First-principles data

ordered Sn2.5Si0.5Pb2 (R3m, #160) by PBEsol => wavenumber of the lowest-lying optical phonon at the Brillouin zone centre (negative if imaginary) 14.45 cm-1
CdZn4SSe4 (I-4m2) by PET-OMat-S (machine-learned potential) (remark: without LO-TO splitting) => highest-frequency Γ mode without LO–TO splitting 281 cm-1
LiAgS (F-43m), on the lattice of LiAgSe by M11-L => calculated energy band gap 0.92 eV
nickel sulfide NiS (F-43m, #216) by PBEsol => density 4.921 g/cm^3, average distance from each atom to its closest neighbor 2.151 Å, a 4.966 Å, minimum pair distance r_min around Ni sites 2.151 Å [lab value: NiS (millerite, R3m): density = 5.5 g/cm³ (specific gravity)]
Mo2N (P-31m), on the lattice of Nb2N by PBEsol => room-temperature resistivity 65.1 micro-ohm cm
Ta2CTe2 (R-3m, #166) by HSE06+D3(BJ) => N(E) within ~0.2 eV of E_F 0.152 states/eV per atom, G_Hill 49.44 GPa, E_VRH 124.7 GPa, elastic constant C11 264.9 GPa, elastic constant C12 40.16 GPa, elastic constant C13 35.72 GPa
zirconium tantalum niobium oxide Zr2TaNb5O12 (P1, #1) by SCAN+rVV10 (remark: doubtful: it includes the strain energy of another functional's geometry) => ΔH_f -2.96 eV per atom
RbSrBiBr6 (P312) by optPBE-vdW => volume 41.4 Å³ per atom
TaAu (P4/nmm), -1.2% uniaxial strain along [100] by EAM (force field) => wavenumber of the lowest-lying optical phonon at the Brillouin zone centre (negative if imaginary) 44.20 cm-1
praseodymium nickel silicide PrNiSi (P4/nmm, #129) by PBEsol => volume 17.8 Å³ per atom
NiAs-type AlP, at 8 GPa by LDA => wavenumber of the lowest-lying optical phonon at the Brillouin zone centre (negative if imaginary) 225.8 cm-1
M-TaYO4, +3% uniaxial strain along [100] by PBEsol => strain energy per atom 5.931 meV atom⁻¹, longitudinal stress in uniaxial tension (+) or compression (−) 4.852 GPa